Calculated properties

## cadmium mercury bismuth arsenide Cd3HgBi4As4 (P3m1)
MACE-MPA-0 (machine-learned potential) results
mean atomic volume: 28.5 Å3/atom

## Ta2Nb3VAsP5 (Cm)
SevenNet-0 (machine-learned potential) results
formation energy: -0.83 eV atom⁻¹

## Rb2KNaPt2C4 (Cm)
DFT-r2SCAN results
remark: doubtful
mean clamped-ion dielectric constant: 7.496
static refractive index n(0) averaged over directions: 2.738

## cadmium yttrium oxide CdY2O4 (Cmcm)
DFT-HSE06 results
calculated E_g: 4.34 eV

## gadolinium zirconium oxide Gd3ZrO (P-4m2), -4.5% [001] uniaxial strain
LDA+U results
net magnetic moment μ: 0.00 Bohr magnetons per atom

## Pb3GeSe4 (R-3m)
DFT-PBEsol results
compression modulus: 56 GPa

## Cu2Sc2S3Te (C2)
DFT-PBEsol results
v_t (polycrystal): 2.737 km s⁻¹
elastic Debye temperature θ_D: 340.8 K

## magnesium tin zinc oxide Mg4SnZnO6 (P-3m1)
DFT-PBEsol results
harmonic mean of the directional hole effective masses: 1.463 m0
G_VRH: 70.25 GPa
Hill-averaged Young's modulus: 182.3 GPa
second-order elastic constant C11: 260.2 GPa
second-order elastic constant C12: 94.20 GPa

## Ni-Cu-Sn compound Ni2CuSn (I4/mmm)
DFT-HSE06 results
density of states within about 0.2 eV of the Fermi energy: 0.422 states/eV per atom
⟨v_F⟩: 6.972 10⁵ m/s

## Zr5TaC2N4 (P-6m2)
PET-OMAD-S (machine-learned potential) results
lowest zone-center optical phonon frequency (negative if imaginary): 72.78 1/cm

## BaSrLa2Au4Sn4 (C2/m)
SevenNet-l3i5 (machine-learned potential) results
G_VRH: 17.54 GPa
Hill-averaged Young's modulus: 47.30 GPa
Γ-point frequency of the computational cell's topmost phonon branch: 136.4 1/cm
Poisson's ratio (Voigt–Reuss–Hill average): 0.348
longitudinal wave velocity of the polycrystalline aggregate: 2.986 km s⁻¹
v_t (polycrystal): 1.440 km s⁻¹

## LaAuAgGe2 (I-4m2)
PBEsol+SOC results
remark: doubtful: it includes the strain energy of another functional's geometry
formation energy: -0.60 eV atom⁻¹